Within r2SCAN+rVV10, the 180° domain wall on (010) in polar orthorhombic (Pca21) HfO2 (with the tetragonal pattern reversed and the polar layers in register, which is locally Pbca, at -1% biaxial strain across the polar axis) (remark: not checked against measurements) is found to have a wall energy of -58.6 mJ/m², a barrier for the whole wall to move one step (with oxygen crossing the cation plane) of 225.6 mJ/m², a change in polarization across the wall (with oxygen crossing the cation plane) of 134.8 μC/cm² and an expansion across the wall of -3 pm.

Within r²SCAN, a 180° wall with an (100) wall plane in the polar o-phase (Pca2_1) of Hf0.5Zr0.5O2 (with the tetragonal pattern kept and the polar layers in register, cations ordered in planes that alternate along a) (remark: not checked against measurements) is found to have a wall energy of 220.4 mJ/m², a barrier for the whole wall to move one step (with oxygen staying in its cation tetrahedron) of 105.4 mJ/m² and a change in polarization across the wall (with oxygen staying in its cation tetrahedron) of 103.9 μC/cm².

Within PBEsol, the 180° domain wall parallel to (31-40) in GaN (wurtzite, P6_3mc) (an IDB* with a kink every 3½ cells, whose step moves those kinks) (remark: not checked against measurements) is found to have a wall energy of 355.3 mJ/m², a barrier for the whole wall to move one step of 147.3 mJ/m² and a change in polarization across the wall of 267.6 μC/cm².

Within PBEsol, a 180° wall with an (100) wall plane in the polar o-phase (Pca2_1) of ZrO2 (with the tetragonal pattern reversed and the polar layers in register, strained across the polar axis by 0% along a and -3% along b) (remark: not checked against measurements) is found to have a wall energy of 154.3 mJ/m², a barrier for the whole wall to move one step (with oxygen crossing the cation plane) of 37.3 mJ/m² and a change in polarization across the wall (with oxygen crossing the cation plane) of 127.3 μC/cm².

Within LDA on r2SCAN+rVV10 geometries, the 180° domain wall parallel to (11-20) in ZnO (wurtzite, P6_3mc) (the armchair inversion boundary, at -3% biaxial strain across the polar axis) (remark: not checked against measurements) is found to have a wall energy of 263.8 mJ/m² and a barrier for the whole wall to move one step of 216.5 mJ/m².